Simulation summary

β-Si<sub>3</sub>N<sub>4</sub> (0001) facet functionalized with NH<sub>2</sub> at 6.0/nm² and NH at 6.0/nm², C atom (in C5H4F3O2, which has no bond to the surface; bonded to 3 H and C) of reacted trifluoroacetylacetone (enol) (split into C5H4F3O2 (with no bond to the surface) and H (on N)), θ = 0.67 nm⁻²
functional: PBEsol ΔSCF on r2SCAN+rVV10 geometries
remark: its lab check passed, but had no case like this; other products may be lower
binding energy E<sub>b</sub> of the carbon 1s level with respect to the vacuum level of the surface without adsorbates (calibrated to one measured line): 289.09 eV

clean GaN(11-20) surface, reaction AsH3(g) → AsH2* + H* (dissociative adsorption; AsH2 goes to the Ga atom and H to the N atom) at two bonded surface atoms (bare Ga and bare N), calculated in a cell of 1.14 square nanometers
functional: transition-state theory on rev-vdW-DF2//r2SCAN+rVV10
remark: r2SCAN+rVV10 missed its lab check on barriers; a higher saddle may lie on the way
log_10 r for barrier crossing from the gas phase (r in s⁻¹ per unoccupied site, p = 1 Torr, T = 700 °C): 1.0
log_10 r for barrier crossing from the gas phase (r in s⁻¹ per unoccupied site, p = 1 Torr, T = 900 °C): 1.4
log_10 r for barrier crossing from the gas phase (r in s⁻¹ per unoccupied site, p = 1 Torr, T = 1100 °C): 1.8
log10 of the rate constant (s⁻¹) for reaction from the adsorbed state at 700 °C: 8.0
log10 of the rate constant (s⁻¹) for reaction from the adsorbed state at 900 °C: 8.9
log10 of the rate constant (s⁻¹) for reaction from the adsorbed state at 1100 °C: 9.5

adsorbate-free Si(111) 2×2 reconstruction with adatoms and rest atoms, etch step COF2(g) → COF (on 1 Si) + F (on 1 Si) (COF2 breaking its C-F bond), simulation cell with a 1.54 nm² cross-section parallel to the surface
functional: HSE06-D3(BJ)//r2SCAN+rVV10
remark: not checked against measurements; a barrierless path may exist; a higher saddle may lie on the way; other bonds change too; the path starts from an adduct; the saddle covers only a later part of the step
E<sub>TS</sub> − E<sub>IS</sub>: 1.34 eV
transition-state energy relative to the separated reactants: -0.30 eV

the aqueous cleavage of the Si-O bond of Si(CH2CH2CF3)(CH3)2-OSiH3 (a cluster model of a silylated oxide or low-k film) by OH⁻, 3 further explicit waters, etchant at 1 mol/L, associative path
functional: LC-ωPBE-D3(BJ)/SMD//B3LYP-D4
remark: this method missed its lab check
ΔG‡(25 °C, largest rise from reactants or any earlier minimum): 80.0 kJ/mol
log10 of the per-bond transition state theory rate in s⁻¹ at 25 °C in 1 M etchant: -1.2

Al1 Os1 (space group #221), Sb diffusion by exchange with a vacancy, substitutional on the Os site, paired with V_Os
functional: DFT (r2SCAN)
remark: this method missed its lab check; an upper bound
activation energy for diffusion with a frozen-in vacancy concentration: 2.84 eV

pristine Mo(110) slab, band of the rock of CH2 bonded to C and two Mo (mixed with the twist of CH2 bonded to C and two Mo; one mode per cell) at the reacting site after the step Et* → CH2=CH2* + H* (earlier: Et is adsorbed alone), cell covering 1.1 square nanometres
functional: DFT-PBEsol
remark: not checked against measurements; the product may have lower forms
IR intensity per cell with the field normal to the surface: 0.2 km/mol

hafnium zirconate (space group #4), Ta-for-Hf substitution, atomically ordered alloy
functional: DD-RSH-CAM
shortest Ta–O bond length, q = -4: 2.08 Å
Ta off-site displacement, q = -4: 0.61 Å
shortest Ta–O bond length, q = -5: 2.00 Å
Ta off-site displacement, q = -5: 0.68 Å

amorphous In-Zn oxide (In:Zn = 1:2), O atom (bonded to 1 In and 3 Zn; 3.44 Å from the defect) at an O vacancy holding two H (charge +2; as one H on metal and a hydroxyl; the missing O was bonded to 2 In and 2 Zn; nearest metals Zn at 1.9 Å, In at 2.4 Å, Zn at 2.7 Å, In at 2.7 Å and Zn at 3.1 Å)
functional: DFT (r2SCAN)
remark: such values missed their lab check; a learned potential made the glass
¹⁷O quadrupolar coupling constant C_Q: -1.02 MHz
η<sub>Q</sub>: 0.69

outward hopping of Cl atoms at the CoSi(100) surface with Co/Si termination, 1.3 Cl per nm², outward diffusion, most stable site at 2.15–4.3 Å depth to most stable site on the surface
functional: RPBE on rescaled rev-vdW-DF2 geometries
remark: not checked against measurements; metastable, as a structure with a displaced host atom lies over 1 eV lower; a lower route may have been missed; the saddle leads to a state with a displaced host atom; not the effective barrier, as the route passes a lower minimum that would trap the atom
saddle-point energy relative to the initial site, ZPE not included: 0.07 eV

pristine iridium (111) substrate, C atom (in C5H4; bonded to 2 C, and to 2 Ir of the surface) of the adsorbed product of the step C5H5* → C5H4* + H* (earlier: Cp is adsorbed alone), θ = 0.98 nm⁻²
functional: r2SCAN on r2SCAN+rVV10 geometries
remark: the product may have lower forms
C Bader charge (ground state): -0.17 e
final-state Bader charge of C, including the core-hole charge: -0.97 e
adsorbate Bader electron gain in the core-hole state (overstates charge transfer): 1.05

CH<sub>3</sub>CH<sub>2</sub>I* dissociation to C<sub>2</sub>H<sub>5</sub>* + I* on CH<sub>2</sub>CHCH<sub>2</sub>/Ru(0001) with 2.9 CH<sub>2</sub>CHCH<sub>2</sub> species/nm², 1.02 nm² of surface per periodic cell
functional: rev-vdW-DF2
remark: not checked against measurements
energy change of the surface reaction, each species adsorbed on its own: -1.61 eV

orthorhombic germanium(II) selenide, Rh-for-Ge substitution
functional: r2SCAN+rVV10
remark: this charge state isn't settled
shortest Rh–Se bond length, q = +1: 2.52 Å
Rh off-site displacement, q = +1: 1.00 Å
shortest Rh–Se bond length, q = 0: 2.51 Å
Rh off-site displacement, q = 0: 0.98 Å